DFT results

| Formula | System | Method | Remark | Surface energy [J/m²] |
|---|---|---|---|---|
| (001) surface of tetragonal (P42/nmc) Hf0.5Zr0.5O2 | indexed on the primitive cell, bare, lowest termination found | r2SCAN+rVV10 | not checked against measurements | 1.70 |
| polar orthorhombic HfO₂ (Pca2_1) (111) surface | polar axis c, bare, lowest termination found, mean of both sides, with O²⁻ added on the polarization's positive face and O²⁻ taken off on its negative one | r2SCAN+rVV10 | not checked against measurements | 1.69 |